{"formula": "amorphous Si3N4 with 4.3 NH2 and 4.3 NH per nm²", "case": "etch step (*N)2(*NH)Si(NH2) + HF(g) → (*N)(*NH)SiF(NH2) + *NH (HF breaking the Si-N back bond (to *N)), at the Si that starts bonded to N at 1.71, N at 1.71, N at 1.81 and N at 1.85 Å, whose 1.85 Å bond breaks, 1.16 nm² cell", "xc": "transition-state theory on r2SCAN+rVV10", "remark": "this method missed its lab check on barriers; a higher saddle may lie on the way; its edge-sharing tetrahedra may be unusually reactive; one patch of a glass that a learned potential made; one site of one small amorphous model; the surface is metastable, as it has a lower form", "log10 of the rate of crossing the barrier in s⁻¹ (from the gas at 1 Torr, per free site, 250 °C)": -1.1, "log10 of the rate of crossing the barrier in s⁻¹ (from the gas at 1 Torr, per free site, 600 °C)": 0.5, "log10 of the rate constant of crossing the barrier in s⁻¹ (from the adsorbed state, 25 °C)": -9.2, "log10 of the rate constant of crossing the barrier in s⁻¹ (from the adsorbed state, 250 °C)": 0.3, "log10 of the rate constant of crossing the barrier in s⁻¹ (from the adsorbed state, 600 °C)": 5.4}
{"formula": "α-cristobalite SiO2 (101) slab, NH2 coverage 4.9 nm⁻²", "case": "etch step (*O)3SiF + H2O(g) → (*O)2SiF(OH) + *OH (H2O breaking the Si-O back bond), periodic slab with a lateral area of 1.63 nm²", "xc": "transition-state theory on r2SCAN+rVV10", "remark": "this method missed its lab check on barriers; the surface is metastable, as it has a lower form", "log10 of the rate of crossing the barrier in s⁻¹ (from the gas at 1 Torr, per free site, 25 °C)": -12.1, "log10 of the rate of crossing the barrier in s⁻¹ (from the gas at 1 Torr, per free site, 250 °C)": -6.3, "log10 of the rate of crossing the barrier in s⁻¹ (from the gas at 1 Torr, per free site, 600 °C)": -3.1, "log10 of the rate constant of crossing the barrier in s⁻¹ (from the adsorbed state, 25 °C)": -9.4, "log10 of the rate constant of crossing the barrier in s⁻¹ (from the adsorbed state, 250 °C)": -0.4, "log10 of the rate constant of crossing the barrier in s⁻¹ (from the adsorbed state, 600 °C)": 4.3}
{"formula": "H-covered AlN(000-1)", "case": "reaction Zn(C2H5)2(g) + H* → ZnC2H5* + C2H6(g) (exchange with a surface group; the molecule's C atom bonds to the surface group's H atom, and the rest of the molecule stays on the surface) at a surface N atom, H on three of every four top atoms, 1.00 nm² cell", "xc": "transition-state theory on r2SCAN+rVV10", "remark": "not checked against measurements", "log10 of the rate of crossing the barrier in s⁻¹ (from the gas at 1 Torr, per free site, 1100 °C)": 1.8, "log10 of the rate of crossing the barrier in s⁻¹ (from the gas at 1 Torr, per free site, 1350 °C)": 1.8, "log10 of the rate of crossing the barrier in s⁻¹ (from the gas at 1 Torr, per free site, 1600 °C)": 1.8, "log10 of the rate constant of crossing the barrier in s⁻¹ (from the adsorbed state, 1100 °C)": 9.3, "log10 of the rate constant of crossing the barrier in s⁻¹ (from the adsorbed state, 1350 °C)": 9.9, "log10 of the rate constant of crossing the barrier in s⁻¹ (from the adsorbed state, 1600 °C)": 10.3}
{"formula": "CdF2 surface with (111) orientation", "case": "ligand transfer F* + SiHCl(CH3)2 → Cl* + SiHF(CH3)2, which hands Cl to a top Cd atom (originally bonded to 7 F), lateral cell area of 1.50 nm²", "xc": "transition-state theory on HSE06-D3(BJ)//r2SCAN+rVV10", "remark": "r2SCAN+rVV10 missed its lab check on barriers", "log10 of the rate of crossing the barrier in s⁻¹ (from the gas at 1 Torr, per free site, 150 °C)": 3.9, "log10 of the rate of crossing the barrier in s⁻¹ (from the gas at 1 Torr, per free site, 250 °C)": 3.3, "log10 of the rate of crossing the barrier in s⁻¹ (from the gas at 1 Torr, per free site, 350 °C)": 3.0, "log10 of the rate constant of crossing the barrier in s⁻¹ (from the adsorbed state, 150 °C)": 9.4, "log10 of the rate constant of crossing the barrier in s⁻¹ (from the adsorbed state, 250 °C)": 9.9, "log10 of the rate constant of crossing the barrier in s⁻¹ (from the adsorbed state, 350 °C)": 10.2}